According to PBEsol on r²SCAN+rVV10 geometries, a Pca2_1 HfO<sub>2</sub> (111) slab in vacuum (5 cation layers) (P along c, adsorption of 1 NH<sub>2</sub>⁻ on the P+ surface and 1 H⁺ on the P− surface per 45 Å²) (remark: not checked against measurements) has a surface formation energy (mean of both faces, relative to the crystal and free NH3 at 0 K) of 1.1 J/m^2, an E<sub>rel</sub> w.r.t. monoclinic P21/c bulk and NH<sub>3</sub>(g) at 0 K of 360.1 meV per cation, an E<sub>rel</sub> of the parent crystal (reference: bulk monoclinic P21/c) of 60.0 meV per cation and a ΔE per surface charge pair added by NH<sub>3</sub> uptake, vs. the bare slab (negative if favorable) of -1.971 eV.